PdSSe (Pca2_1), (010) surface plane, 11.4 Å thick film | optB88-vdW (remark: doubtful: it includes the strain energy of another functional's geometry) | E_surf: 0.76 J/m^2
As2Ga3P (Imm2), (010) surface plane, 17.8 Å thick film | RPBE+D3 | E_surf: 0.75 J/m^2
BeS2SeZn2 (Imm2), (010) surface plane, 22.2 Å thick film | PBE (remark: doubtful: it includes the strain energy of another functional's geometry) | E_surf: 0.55 J/m^2
PtSi4 (P4/nbm), (101) surface, 7.3 Å film | PBEsol (remark: doubtful: it includes the strain energy of another functional's geometry) | E_surf: 1.03 J/m^2
gray antimony (Sb), (0001) surface plane, 14.7 Å thick film | PBEsol | E_surf: 0.29 J/m^2
BaHf2O6Sr (I-42m), (100) surface plane, 8.7 Å thick film | MACE-MPA-0 (machine-learned potential) | E_surf: 1.20 J/m^2
ordered Si0.5Ge0.5O2 (P-42_1m), (100) surface plane, 6.5 Å thick film | PBE | E_surf: 0.84 J/m^2
CuAl2-type Ta2Ni (I4/mcm), (101) surface, 5.8 Å film | EAM (force field) | E_surf: 2.30 J/m^2
α-quartz silicon dioxide (P3_121), (0001) surface plane, 5.5 Å thick film | LDA (remark: doubtful: it includes the strain energy of another functional's geometry) | E_surf: 2.49 J/m^2; vs expt.: SiO2 (quartz, P3121): mean surface energy 0.78 J/m² (powder)
MgZnO2 (P3m1), (11-20) surface, 8.2 Å film | PBEsol+D3 (remark: doubtful: it includes the strain energy of another functional's geometry) | E_surf: 1.62 J/m^2
Mn3Sn (P6_3/mmc), (0001) surface plane, 6.4 Å thick film | PBEsol | E_surf: 1.93 J/m^2
Au3In (I4/mmm), (100) surface plane, 8.3 Å thick film | PBEsol | E_surf: 1.03 J/m^2
Ga3AlSb4 (P3m1), (11-20) surface, 10.8 Å film | PBEsol | E_surf: 0.51 J/m^2
La2Sb (I4/mmm), (100) surface, 9.3 Å film | PBE | E_surf: 0.77 J/m^2
alpha-zirconium, (10-10) surface plane, 5.5 Å thick film | PBE (remark: doubtful: it includes the strain energy of another functional's geometry) | E_surf: 1.69 J/m^2; vs expt.: Zr (α (hcp), P63/mmc): mean surface energy 1.9 J/m²
CrSi2 (chromium disilicide) (P6_422), (0001) surface plane, 12.7 Å thick film | PBE (remark: doubtful) | E_surf: 1.89 J/m^2
Ru2TaTi (Fm-3m), (110) surface plane, 4.4 Å thick film | PBE | E_surf: 2.14 J/m^2
Ga2MgSc2 (P4/mbm), (100) surface plane, 3.6 Å thick film | r2SCAN | E_surf: 1.52 J/m^2
Cu6P5Sr2 (I4/mmm), (101) surface plane, 4.1 Å thick film | PBE | E_surf: 0.76 J/m^2
AlB2-type vanadium diboride, (11-20) surface plane, 4.5 Å thick film | PBE | E_surf: 3.30 J/m^2
BiSb (R3m), (11-20) surface, 11.1 Å film | PBE (remark: doubtful: it includes the strain energy of another functional's geometry) | E_surf: 0.39 J/m^2
SnSi2 (I4/mmm), (110) surface, 9.4 Å film | SCAN (remark: doubtful: it includes the strain energy of another functional's geometry) | E_surf: 0.53 J/m^2
ordered InTe0.5S0.5 (Pmn2_1), (100) surface plane, 8.4 Å thick film | LAK (remark: doubtful: it includes the strain energy of another functional's geometry) | E_surf: -0.03 J/m^2
rutile germanium oxide, (100) surface plane, 8.9 Å thick film | PBEsol+D3(BJ) (remark: doubtful: it includes the strain energy of another functional's geometry) | E_surf: 1.55 J/m^2
wurtzite magnesia (P6_3mc), (11-20) surface plane, 9.9 Å thick film | LDA (remark: doubtful: it includes the strain energy of another functional's geometry) | E_surf: 1.73 J/m^2; vs expt.: MgO (Fm-3m): surface energy 1.2 J/m² (single crystal, solid-vapour)
fluorite CdF2 (Fm-3m), (111) surface, 15.6 Å film | revTPSS (remark: doubtful: it includes the strain energy of another functional's geometry) | E_surf: 0.32 J/m^2
Mg3Ru2 (P4_132), (001) surface plane, 7.0 Å thick film | MACE-MPA-0 (machine-learned potential) | E_surf: 1.41 J/m^2
Mn2HgS3 (Imm2), (100) surface, 8.1 Å film | revPBE (remark: doubtful: it includes the strain energy of another functional's geometry) | E_surf: 0.37 J/m^2
CNV2 (P4/mmm), (110) surface plane, 8.3 Å thick film | r2SCAN (remark: doubtful: it includes the strain energy of another functional's geometry) | E_surf: 1.28 J/m^2
PtW (P4/mmm), (110) surface plane, 11.6 Å thick film | PET-MAD-S 1.6 (machine-learned potential) | E_surf: 3.05 J/m^2
rock-salt indium(III) arsenide (Fm-3m), (001) surface plane, 8.5 Å thick film | PBE+D3(BJ) (remark: doubtful: it includes the strain energy of another functional's geometry) | E_surf: 0.64 J/m^2; vs expt.: InAs (F-43m): surface energy 0.43 J/m² (single crystal, (110) face, indentation)
AsCuSiZr (P4/nmm), (100) surface plane, 5.5 Å thick film | LDA | E_surf: 2.06 J/m^2